Simulation summary

HSE06@PBE gives a sheet of r-BN in R3m (1 layer) an ionization energy of 6.64 eV.
MS2 gives a free-standing 2D crystal of ordered GaTe₀.₂₅Se₀.₂₅S₀.₅ in Cm (2 layers) (remark: doubtful) an ionization energy of 5.72 eV.
PBE0@PBE predicts that the (112̄0) ordered AlP₀.₅Sb₀.₅ surface in R3m (4.1 Å film) has an ionization energy of 6.30 eV.
vdW-DF-cx gives a free-standing 2D crystal of Sb₂Se₂SnTe₂ in R3m (1 layer) (remark: doubtful) an ionization energy of 4.57 eV.
DFT-LDA predicts that a free-standing 2D crystal of ordered HfNCl₀.₅Br₀.₅ in R3m (2 layers) (remark: doubtful) has an ionization energy of 5.95 eV.
GGA-PBE predicts that the (010) m-O₂Zr surface (10.5 Å film) has an ionization energy of 3.62 eV.
DFT-LDA gives the (112̄0) ordered GaP₀.₂As₀.₈ surface in R3m (6.0 Å film) an ionization energy of 5.14 eV.
GGA-PBEsol gives the (112̄0) GeMgN₂ surface in P3m1 (6.4 Å film) an ionization energy of 5.10 eV.
GGA-PBEsol gives the (001) HfO₄V surface in P2₁ (9.9 Å film) an ionization energy of 2.76 eV.
r2SCAN meta-GGA gives the (11-20) surface of ZnGeN2 in R3m (8.1 Å film) an ionization energy of 5.55 eV.
vdW-DF gives a free-standing 2D crystal of matlockite-type BrFPb (1 layer) an ionization energy of 7.45 eV.
r2SCAN meta-GGA gives the (110) ordered Hf₀.₅Zr₀.₅O₂ surface in I4₁/a (5.4 Å film) an ionization energy of 5.59 eV.
r2SCAN meta-GGA predicts that the (112̄0) ordered Si₀.₅Ge₀.₂₅Sn₀.₂₅ surface in P3m1 (6.2 Å film, hydrogen-capped) has an ionization energy of 5.25 eV.
DFT-LDA gives the (10-10) surface of Sn3SeTe2 in P-3m1 (15.1 Å film) an ionization energy of 4.49 eV.
DFT-LDA predicts that the (112̄0) Al₂NP surface in P3m1 (7.0 Å film) has an ionization energy of 5.40 eV.
GGA-PBEsol gives the (001) ordered Ge₀.₅Si₀.₅O₂ surface in P2/c (4.7 Å film) an ionization energy of 7.58 eV.
r2SCAN+D3(BJ) predicts that a free-standing 2D crystal of BiITe in P6₃mc (2 layers) (remark: doubtful) has an ionization energy of 5.32 eV.
TPSS predicts that the (110) surface of Pb2SSe in P4/mmm (6.0 Å film) has an ionization energy of 4.32 eV.
HSE03 gives a free-standing 2D crystal of ordered Sn₀.₅Ge₀.₅Se₀.₂₅S₁.₇₅ (remark: doubtful) an ionization energy of 6.85 eV.
HSE06@PBE gives a free-standing 2D crystal of S₂Si in P4₂/nmc (2 layers) an ionization energy of 6.26 eV.
GGA-PBEsol gives the (0001) hexagonal La₂O₃ surface (18.1 Å film) an ionization energy of 5.52 eV.
GGA-PBE predicts that a free-standing 2D crystal of AlGa₂In₃Se₆ (remark: doubtful) has an ionization energy of 6.07 eV.
GGA-PBE predicts that a (110)-oriented film of InSb (about 9 Å thick) has an ionization energy of 4.56 eV.
r2SCAN+D3(BJ)+SOC gives the (112̄0) ordered Sn₂.₅Ge₀.₅C₂ surface in R3m (3.7 Å film) an ionization energy of 5.04 eV.